First-principles data

## MgHgGePbP4 in I-4
MACE-MPA-0 (machine-learned potential) results
bulk modulus: 60 GPa

## ScCrAs2 in R-3m, (11-20) surface, 3.8 Å film
PBEsol+DMFT results
largest lasting magnetic moment of any d shell in the paramagnetic regime: 3.249 Bohr magnetons
maximum instantaneous local moment of a d shell: 3.541 Bohr magnetons

## TaNb4Si3 in C2/c, neutral Ta-on-Nb antisite, 32-atom cell
SOGGA results
near-Fermi-level density of states (DOS, window half-width ≈ 0.4 eV): 0.556 states/eV per atom

## Pt12GaSn3 in P4/mmm, neutral Sn-on-Pt antisite defect (Sn(Pt)) (site 2 of 5), 32-atom cell
DFT (PBEsol) results
near-Fermi-level density of states (DOS, window half-width ≈ 0.4 eV): 0.497 states/eV per atom

## LaRhGe(11-20) slab in P6_3/mmc, 4.2 Å film
DFT (r2SCAN) results
E_surf: 1.19 J/m^2

## Mg2RuCoSb2 in C2/c, neutral Ru-on-Sb antisite defect (Ru(Sb)), 24-atom cell, from the pure elements
DFT (r2SCAN) results
remark: doubtful: it includes the strain energy of another functional's geometry
ΔE_f: 2.35 eV

## Ga3Al3AsSb5 in Pm, neutral Sb-on-Al antisite defect (Sb(Al)) (next to 1 As and 3 Sb), 24-atom cell
hybrid DFT (HSE06) results
calculated HOMO-LUMO gap: 0.000 eV

## ZrIn3(100) slab in I4/mmm, 10.6 Å film
hybrid DFT (HSE06) results
remark: doubtful: it includes the strain energy of another functional's geometry
E_surf: 1.26 J/m^2

## MnRh2Al3 in P4/mmm, (110) surface, 8.3 Å film
DFT (PBEsol) results
near-Fermi-level density of states (DOS, window half-width ≈ 0.2 eV): 0.448 states/eV per atom
spin polarisation near the Fermi level: -18.06 %
maximum local spin moment: 2.935 Bohr magnetons

## LaAl in Cmcm
hybrid DFT (HSE06) results
near-Fermi-level density of states (DOS, window half-width ≈ 0.4 eV): 0.472 states/eV per atom

## Ca4MgAg3 in P4/mmm, neutral O interstitial defect (O(i)), 32-atom cell
DFT (r2SCAN) results
maximum host-atom displacement Δr_max: 0.528 Å

## tetragonal Pt3Al in P4/mbm, Be substitutional on Pt (Be(Pt)) (site 3 of 3), 1 in 24
DFT (LDA) results
near-Fermi-level density of states (DOS, window half-width ≈ 0.4 eV): 0.498 states/eV per atom